Computed values

Within r²SCAN, F8HgLaRb2 [P-1] is found to have a hole effective density of states (Nv) at 300 K of 9.5e+20 cm⁻³, a VB1–VB2 splitting in the spin channel of the VBM of 0.29 eV and a splitting between the highest spin-up and highest spin-down valence states of 0.29 eV.
KHgBrF2 [P21/m] was studied in r²SCAN+rVV10, where its Hg–F nearest-neighbor distance equals 2.16 Å, its Hg–Br nearest-neighbor distance equals 2.51 Å and its K–F nearest-neighbor distance equals 2.52 Å.